- zinc-blende GaP [F-43m], substitutional Zn on the Ga site paired with the P vacancy, charge +1, spin 1/2, about C3v symmetry, nucleus: P with 4 Ga at 2.32 to 2.39 Å, 2.32 Å from the atom with the most spin, mean of 3 alike: DD-PBE0 on HSE06 geometries (remark: this charge is never the stable one) integrated spin magnetization in the atom's Voronoi volume 0.024 electrons
- Ga vacancy near the interface of SiO2 on polar GaN, 5.9 Å into the GaN from interface 1, the Ga face, (0001), of GaN against SiO2, at a site bonded to 4 N: HISS (remark: one site in one model; the defect moves or rebonds away from this site; the same calculation in HSE06 missed its lab check) Et − Ev (+2/0), GaN 0.84 eV
- Ge(100)-(2×1), with one OH and one H on each dimer, and every OH on the same side of the row, In atom (in C2H6In; bonded to 2 C, and to 2 O of the surface) of reacted InMe3 (split into C2H6In (on O) and CH3 (on Ge)), coverage 0.78 per nm²: PBEsol ΔSCF on r2SCAN+rVV10 geometries (remark: not checked against measurements; other products may be lower) In 3d5/2 binding energy shift relative to In bonded to 3 C in gas-phase trimethylindium -1.04 eV
- gas-phase dissociation NbF5(SMe2) → NbF5 + Me2S: PBE0-D3(BJ)//ωB97X-D3(BJ) (remark: not checked against measurements) ΔE_diss(0 K) 0.88 eV
- TiN(001)/m-ZrO2(010)/TiN(001) (+5.5 O/nm²), N atom (bonded to 4 Ti at 1.91 to 2.35 Å and 1 La at 2.35 Å; bonded to the added La; 0.3 Å into the electrode from the electrode's outer plane) at La on Ti's site (0.6 Å outside the electrode's outer plane) in a stack: r2SCAN ΔSCF (remark: atoms' shifts narrowly missed their lab check; one small model of the interface) ΔBE (N 1s, same atom, with defect minus without) -0.44 eV
- AlN(10-10), otherwise clean, reaction C2H5* + H* → C2H6(g) (recombinative desorption) at two top atoms that face each other across a trough (Al-C2H5 and N-H), 1.23 nm² cell: r2SCAN+rVV10 (remark: the initial surface has a lower form) change in zero-point energy on reaction to the separated products 0.00 eV
- amorphous In-Ga-Zn-O (In:Ga:Zn = 2:3:1), O atom (neighbours Zn at 1.91 Å (which has 4 O), In at 2.09 Å (5 O), In at 2.11 Å (5 O); 2.46 Å from the defect) at an O vacancy (charge 0; the missing O was bonded to 2 In and 1 Ga; nearest metals Ga at 1.5 Å, In at 1.7 Å, In at 2.5 Å, Ga at 2.8 Å and Zn at 3.1 Å): r²SCAN (remark: not checked against measurements; a learned potential made the glass; with the core hole its sign may differ) initial-state chemical shift of the O 1s binding energy from its mean in the defect-free film 0.20 eV, O 1s binding energy shift in the initial-state approximation, relative to the same atom without the defect 0.57 eV
- transition state of the gas-phase abstraction Ti(CH3)2Cp2 + CH3 → Ti(CH2)(CH3)Cp2 + CH4, doublet path: ωB97X-D3(BJ) bond-breaking C···H distance 1.28 Å, bond order (Mayer) of the C–H bond undergoing cleavage 0.56, incipient C–H bond distance 1.42 Å, Mayer bond order (MBO) of the C–H bond being formed 0.47
- Ge at the Ru(0001)/TiN(111) coincidence interface with N-terminated TiN, one solute atom per 1.01 nm², matched at 16:13 surface cells, rotated by 13.9°, TiN strained by 0.3% and 0.3%: GGA-PBEsol (remark: the same calculation in r2SCAN missed its lab check; an idealized interface, with no sites tried inside the TiN) Rice-Wang change in work of separation per solute atom, solute on the TiN fracture surface (negative if embrittling) -1.62 eV
- aqueous oxidation of the Ge-Ge bond of GeH3-GeH3 (a cluster model of germanium) by peracetic acid, 3 further explicit waters, etchant at 1 mol/L, one-step oxidation: LC-ωPBE-D3(BJ)/SMD//B3LYP-D4 (remark: this method missed its lab check) GTS − G_reactants (separated reactants) for making 2 Ge-O bonds, breaking Ge-Ge and O-O and transferring H, at 25 °C 180.1 kJ mol⁻¹
- amorphous In-Ga oxide (In:Ga = 1:5), Ga atom (bonded to 4 O; to 5 O without the defect; 2.22 Å from the defect) at an O vacancy (charge +2; the missing O was bonded to 3 Ga; nearest metals Ga at 2.2 Å, Ga at 2.6 Å, Ga at 2.9 Å, Ga at 3.1 Å and Ga at 3.1 Å): r²SCAN (remark: not checked against measurements; a learned potential made the glass; without the cell's charged background, about 0.2 eV higher per unit of positive charge; with the core hole its sign may differ) initial-state chemical shift of the Ga 1s binding energy from its mean in the defect-free film 0.84 eV, Ga 1s binding energy shift in the initial-state approximation, relative to the same atom without the defect 0.42 eV
- the gas-phase dissociative electron attachment e⁻ + ScCl2(OSiMe3) → ScCl(OSiMe3) + Cl⁻: CCSD(T)//ωB97X-D3(BJ) (remark: not checked against measurements) thermochemical reaction threshold ΔE(0 K) 1.81 eV
- monolayer of WS2, one impact of a neutral 25 eV Ar atom, incident along the normal, on a line that passes 1.08 Å from S at the top and 1.12 Å from W 1.6 Å below the top, slab at 0 K, depths below the host's highest atom, negative above it: r2SCAN molecular dynamics (remark: one trajectory, not a mean) slab kinetic energy at 67.4 fs 8.67 eV, slab kinetic energy at 85.5 fs 4.63 eV, slab kinetic energy at 100.3 fs 3.54 eV, slab kinetic energy at 127 fs 2.90 eV, slab kinetic energy at 140 fs 3.27 eV, slab kinetic energy at 180.6 fs 11.85 eV
- aminated monoclinic HfO2(001) (bridging NH2: 3.8 nm⁻², bridging OH: 3.8 nm⁻²), surface O atom (bonded to N and 2 Hf; accepting an H bond from O; 0.6 Å below the adsorbate-free surface's top heavy atom) beside reacted ClF3 (split into ClF (with no bond to the surface) and 2 × F (on Hf)), coverage 0.95 per nm²: PBEsol ΔSCF on r2SCAN+rVV10 geometries (remark: its lab check passed, but had no case like this; the surface is metastable, as it has a lower form; other products may be lower) O 1s core ionization energy (relative to the vacuum level of the surface with no adsorbate, calibrated using one experimental peak) 537.38 eV, O 1s chemical shift referenced to the substrate's own O 1s line 2.57 eV
- interstitial H in a-InGaZnO4 at a reduced density of 5.53 g/cm³, 168-atom sample no. 4: HSE06 + transition-state theory with r2SCAN prefactors (remark: a learned potential made the glass; the activation energy is too high, to judge by measurements; corrected for the glass's own relaxation) base-10 logarithm of the diffusivity prefactor D0 in cm²/s in the +1 charge state, 100–400 °C -1.3
- gaseous WF3Cl2, name: dichlorotrifluorotungsten: binary-encounter-Bethe (BEB) theory on G0W0 levels//ωB97X-D3(BJ) (remark: not checked against measurements) maximum total electron ionization cross section σ_max 14.0 Å², electron energy at the ionization cross section maximum 88 eV